gas-phase reaction AlCl3(PH3) → AlCl3 + PH3 / PBE0-D3(BJ) / d_reactant(Al-P), leaving ligand: 2.474 Å / total Wiberg-Mayer bond order to the leaving ligand: 0.53 / relaxed force constant (1/compliance constant) of the scissile bond: 79 N/m / Bader charge of the leaving ligand in the reactant: 0.05 e / electronic dissociation energy to frozen fragments: 124 kJ mol⁻¹
the gas-phase reaction AlMe3(PH3) → AlMe3 + PH3 / PBE0-D3(BJ) / d_reactant(Al-P), leaving ligand: 2.581 Å / total Wiberg-Mayer bond order to the leaving ligand: 0.47 / relaxed force constant (1/compliance constant) of the scissile bond: 44 N/m / Bader charge of the leaving ligand in the reactant: 0.02 e / electronic dissociation energy to frozen fragments: 67 kJ mol⁻¹
the gas-phase reaction AlMeCl2(PMe3) → AlMeCl2 + PMe3 / PBE0-D3(BJ) / d_reactant(Al-P), leaving ligand: 2.432 Å / total Wiberg-Mayer bond order to the leaving ligand: 0.60 / relaxed force constant (1/compliance constant) of the scissile bond: 104 N/m / Bader charge of the leaving ligand in the reactant: 0.07 e / electronic dissociation energy to frozen fragments: 189 kJ mol⁻¹
gas-phase reaction AlMe2Cl(PH3) → AlMe2Cl + PH3 / PBE0-D3(BJ) / d_reactant(Al-P), leaving ligand: 2.554 Å / total Wiberg-Mayer bond order to the leaving ligand: 0.49 / relaxed force constant (1/compliance constant) of the scissile bond: 52 N/m / Bader charge of the leaving ligand in the reactant: 0.03 e / electronic dissociation energy to frozen fragments: 81 kJ mol⁻¹